Simulation summary

r2SCAN meta-GGA run on Cl-doped Σ9 (221)[1-10] symmetric tilt grain boundary in bcc W, interstitial site of lowest energy, 1 impurity atom per 0.90 nm² (remark: this method missed its lab check) finished: E_seg vs. substitutional solute in bulk W (E_seg < 0: segregation favored) = -2.66 eV
RPBE run on titanium at the coincidence-lattice interface between the (001) faces of W and TiN, one solute atom per 0.80 nm², with TiN strained -0.2% and -0.2% to fit a 8:9 surface-cell match at 45° rotation (remark: not checked against measurements; an idealized interface, with no sites tried inside the TiN) finished: solute binding energy at the most stable site relative to a substitutional site in bulk W, negative if bound = -0.31 eV